DFT results

crystal & system & method & remark & result \\
\hline
interstitial O near the interface of Al2O3 on GaN(0001) & 3.2 Å into the GaN from interface 1, the Ga face, (0001), of GaN against Al2O3, bonded to 4 Ga at charge +2, bonded to 2 Ga + 1 N at charge 0 & HISS & one site in one model; includes a wider rearrangement of the stack; the defect moves or rebonds away from this site; the same calculation in HSE06 missed its lab check & Et − Ev (+2/0), GaN 1.56 eV \\
O-vacancy defect near the interface between HfO₂ and GaN(0001) & 0.8 Å deep in a-HfO₂ on Ga-face GaN (0001), interface 1 & TASK & one site in one model; one charge is only metastable; the glass itself may hold the carrier; includes a wider rearrangement of the stack; the same calculation in HSE06 missed its lab check & Et − Ev (0/-1), GaN 3.90 eV; Et − Ev (0/-2), GaN 3.97 eV \\
V_Ga near the interface of SiO₂ with the (11̄00) face of GaN & GaN side of interface 2, depth 3.4 Å, 4 N first neighbours & HSE06 & one site in one model; a metastable level; the defect moves or rebonds away from this site; this method missed its lab check & Et − Ev (+3/0), GaN 0.91 eV \\
V_N–S pair near the Si₃N₄/GaN heterointerface on the polar faces & at a depth of 1.4 Å in GaN, measured from interface 1 between its Ga face (0001) and Si₃N₄ & TASK & one site in one model; one charge is only metastable; the same calculation in HSE06 missed its lab check & Et − Ev (+1/-1), GaN 3.63 eV \\